Ge dangling bond (backed by two Si and one Ge) with B in place of the Ge near the interface of SiO2 on relaxed Si0.5Ge0.5(001), 0.9 angstroms inside the Si$_{0.5}$Ge$_{0.5}$ from interface 1 by DFT (r2SCAN) (remark: one site in one model; the same calculation in HSE06 missed its lab check) => energy of the 0/-1 transition level relative to the valence-band edge of Si$_{0.5}$Ge$_{0.5}$ 0.24 eV